* sinoite (Si2N2O), silicon-site aluminum neighboring silicon-site boron (AlSi–BSi), charge 0, spin 1, about C1 symmetry, nucleus: O with 1 B at 1.44 Å and 1 Si at 1.63 Å, 2.42 Å from the atom with the most spin: DFT-HSE06 ¹⁷O hyperfine coupling (Axx + Ayy + Azz)/3 -16.2 MHz, anisotropic part b of the ¹⁷O hyperfine interaction (A∥ = a_iso + 2b) 3.25 MHz, oxygen-17 quadrupole coupling constant (QCC) -6.77 MHz, electric field gradient asymmetry parameter 0.17, integrated spin magnetization in the atom's Voronoi volume 0.071 electrons, local s-channel spin population (PAW-sphere projection) 0.004 electrons
* Li-doped monoclinic HfO2 (P21/c) with Li on 6.25% of cation sites and charge-compensating vacancies on 4.69% of O sites, stress-free, Hf30Li2O61 SQS supercell, one configuration: DFT-PBEsol (remark: not checked against measurements) min(apc, bpc, cpc) 5.108 Å, intermediate axis length of the pseudocubic unit cell 5.144 Å, largest of the three pseudocubic cell lengths 5.280 Å
* tantalum nitride (Ta2N) (P-31m), vacancy-mediated calcium diffusion, replacing tantalum, with a tantalum-site vacancy as its partner: PBEsol on r2SCAN geometries (remark: not checked against measurements; activation energies built on it missed their lab check) activation energy for migration within the (001) plane 3.94 eV, upper limit on the migration energy for diffusion in all three dimensions 4.44 eV, highest saddle-point energy for solute jumps, relative to the most stable solute–vacancy pair 2.13 eV
* In-Ga-O in the amorphous phase (In:Ga at. ratio 1:2), O atom (bonded to 2 In and 1 Ga; 2.76 Å from the defect) at an O vacancy (charge 0; the missing O was bonded to 1 In and 2 Ga; nearest metals Ga at 1.7 Å, In at 1.8 Å, Ga at 2.4 Å, Ga at 3.4 Å and Ga at 3.4 Å): LAK on r2SCAN geometries (remark: such values missed their lab check; a learned potential made the glass; it may ionize in a larger cell) oxygen-17 quadrupolar coupling C_Q 4.06 MHz
* isolated zinc adatom supported on monolayer hexagonal BN: r2SCAN+rVV10 (remark: this method missed its lab check on barriers; a barrier under about 0.01 eV isn't resolved) adatom migration barrier for hopping in the most favorable direction 0.004 eV
* In-Zn-O in the amorphous phase (In:Zn at. ratio 1:1), O atom (bonded to 2 In and 2 Zn; 3.13 Å from the defect) at an O vacancy (charge 0; the missing O was bonded to 4 In; nearest metals In at 1.4 Å, In at 2.0 Å, In at 2.4 Å, In at 2.5 Å and Zn at 3.3 Å): DFT-r2SCAN (remark: not checked against measurements; a learned potential made the glass; with the core hole its sign may differ) initial-state contribution to the O 1s binding energy shift from the average over O atoms in the defect-free film -0.12 eV, initial-state O 1s core-level binding energy shift relative to the same atom in the defect-free structure -0.12 eV
* wurtzite-structure ZnO with 2.08% cation-site occupancy by cerium and 2.08% charge-compensating metal-site vacancies, stress-free, Zn46CeO48 SQS supercell, one configuration: DFT-HSE06 (remark: not checked against measurements) cell parameter a 3.247 Å, lattice parameter c 5.244 Å
* beta-Ga2O3 (C2/m), Ti on Ga's site next to Zn on Ga's site, charge +1, spin 1/2, on the Ga site with 4 O at a mean 1.84 Å and the Ga site with 6 O at a mean 2.00 Å, about C1 symmetry, nucleus: Ga with 4 O at 1.83 to 1.87 Å, 3.29 Å from the atom with the most spin: PBEsol on HSE06 geometries CQ(⁶⁹Ga) 18.7 MHz, integrated spin magnetization in the atom's Voronoi volume -0.001 electrons
* In-Ga-O in the amorphous phase (In:Ga at. ratio 1:1), H atom (neighbours Ga at 1.65 Å (which has 4 O), In at 2.12 Å (4 O); nearest O at 2.45 and 2.53 Å) at an O vacancy holding one H (charge +1; as H on metal; the missing O was bonded to 1 In and 2 Ga; nearest metals Ga at 1.9 Å, In at 2.2 Å, Ga at 2.4 Å, Ga at 2.9 Å and Ga at 3.5 Å): HSE06 on r2SCAN geometries (remark: such values missed their lab check, which had only other elements; a learned potential made the glass) C_Q (e²qQ/h) of ²H 0.071 MHz, quadrupolar asymmetry parameter ηQ 0.02
* amorphous In-Ga oxide (In:Ga = 2:1), In atom (bonded to 6 O; to 5 O without the defect; 3.80 Å from the defect) at an O vacancy holding one H (charge +1; as H on metal; the missing O was bonded to 2 In and 2 Ga; nearest metals In at 1.9 Å, Ga at 2.0 Å, In at 2.1 Å, Ga at 2.9 Å and Ga at 3.6 Å): HSE06 on r2SCAN geometries (remark: such values missed their lab check, which had only other elements; a learned potential made the glass; includes a lasting rearrangement of the glass) ¹¹⁵In NMR quadrupolar coupling parameter C_Q 49 MHz
* Ni(Me-amd)2 adsorbed on Al/Ni-terminated NiAl(110) precovered with 2.4 Me-amd per nm², 1.64 nm² cell, Me-amd: N,N'-dimethylacetamidinate: r2SCAN+rVV10//rev-vdW-DF2 (remark: the same calculation in rev-vdW-DF2 missed its lab check on clean surfaces; an adsorbed state may be short-lived; it binds differently on the clean surface) ΔE_ads relative to the clean surface (positive = weaker adsorption) 1.47 eV
* monoclinic HfO2 (P21/c), hafnium-site tantalum neighboring nitrogen at an interstitial site (Ta_Hf–N_i), charge +1, spin 1/2, about C1 symmetry, nucleus: Hf with 6 O at 2.03 to 2.24 Å and 1 N at 2.20 Å, 2.2 Å from the atom with the most spin: DFT-HSE06 (remark: hardly checked against measurements for such a metal; this charge is never the stable one; the isotropic part lacks core polarization) isotropic hyperfine coupling constant of ¹⁷⁷Hf 6.68 MHz, axial part (A∥ − A_iso)/2 of the ¹⁷⁷Hf hyperfine tensor 1.37 MHz